zircon-type HfSiO₄, Al–P defect pair (Al_Si–P_Si), in its lowest form at each charge
functional: DD-r2SCAN
remark: not checked against measurements
relaxation volume ΔV_rel of the 0 charge state: 2.7 Å^3
dE_f/dε for biaxial strain in the (001) plane, tension positive, q = 0: -33 meV/%
slope of defect formation energy vs. axial tensile strain, uniaxial stress in the [100] direction, q = 0: -15 meV/%

sapphire (Al₂O₃), La substituting for Al, in its lowest form at each charge
functional: HSEsol
remark: not checked against measurements
relaxation volume ΔV_rel of the 0 charge state: 17.4 Å^3
dE_f/dε for biaxial strain in the (001) plane, tension positive, q = 0: -611 meV/%
slope of defect formation energy vs. axial tensile strain, uniaxial stress in the [100] direction, q = 0: -215 meV/%

monoclinic HfO₂, W–Y defect pair (W_Hf–Y_Hf), in its lowest form at each charge
functional: HSE
remark: not checked against measurements
trace of the relaxation volume tensor for q = -1, E_F at the VBM: 4.3 Å^3
trace of the relaxation volume tensor for q = -1, E_F at the CBM: 4.2 Å^3